At the HSE06 level, InGa3Sb4 (P-43m, No. 215) (remark: doubtful: it includes the strain energy of another functional's geometry) shows an alloy formation enthalpy from the F-43m parent compounds InSb and GaSb of 14.43 meV per atom. At the MS2 level, CuAu-ordered InGaSb2 (P-4m2, No. 115) (remark: doubtful: it includes the strain energy of another functional's geometry) shows an alloy formation enthalpy from the F-43m parent compounds InSb and GaSb of 15.91 meV per atom. At the r2SCAN level, In3GaSb4 (P-43m, No. 215) (remark: doubtful: it includes the strain energy of another functional's geometry) shows an alloy formation enthalpy from the F-43m parent compounds InSb and GaSb of 12.28 meV per atom.